Calculated properties

## substitutional fluorine impurity (F_O) in amorphous InGaZnO4 prepared by melt quenching at 3 K/ps, oxygen site, original nearest neighbors: Ga 1.85 Å, Zn 2.03 Å, Zn 2.07 Å, Zn 2.09 Å
HSE06 results
remark: a learned potential made the glass; not checked against measurements; one site in one model
reaction energy of filling the O vacancy (negative if favourable) (from ½F2, charge 0 when empty and +1 when filled, Fermi level at the conduction band minimum): -4.73 eV
reaction energy of filling the O vacancy (negative if favourable) (from ½F2, charge +2 when empty and +1 when filled, Fermi level at the conduction band minimum): -4.35 eV

## Cl_O defect in a-In-Ga-O (In/Ga = 1/5), at an O site with original Ga–O bond lengths of 1.84, 1.84 and 1.92 Å
r2SCAN results
remark: a learned potential made the glass; not checked against measurements; one site in one model; includes a lasting rearrangement of the glass
reaction energy of filling the O vacancy (negative if favourable) (from ½Cl2, charge 0 when empty and +1 when filled, Fermi level at the conduction band minimum): -1.78 eV
reaction energy of filling the O vacancy (negative if favourable) (from ½Cl2, charge +2 when empty and +1 when filled, Fermi level at the conduction band minimum): -2.90 eV

## F_O defect in a-Ga-Zn-O (Ga/Zn = 1/1), O site, originally CN = 3 with r(O–Ga) = 1.84, 1.86 Å and r(O–Zn) = 1.94 Å
r2SCAN results
remark: a learned potential made the glass; not checked against measurements; one site in one model
reaction energy of filling the O vacancy (negative if favourable) (from ½F2, charge 0 when empty and +1 when filled, Fermi level at the conduction band minimum): -3.84 eV
reaction energy of filling the O vacancy (negative if favourable) (from ½F2, charge +2 when empty and +1 when filled, Fermi level at the conduction band minimum): -4.50 eV

## substitutional F at the O site in a-InGaZnO with In:Ga:Zn = 10:1:1, at an O site with original In–O bond lengths of 2.01, 2.12 and 2.14 Å
DD-PBE0 results
remark: a learned potential made the glass; not checked against measurements; one site in one model
reaction energy of filling the O vacancy (negative if favourable) (from ½F2, charge 0 when empty and +1 when filled, Fermi level at the conduction band minimum): -3.74 eV
reaction energy of filling the O vacancy (negative if favourable) (from ½F2, charge +2 when empty and +1 when filled, Fermi level at the conduction band minimum): -4.63 eV